Computed values

Within HSE06 hybrid DFT, Pb2TlRbCl6 (#146) is found to have a theoretical energy gap of 3.71 eV.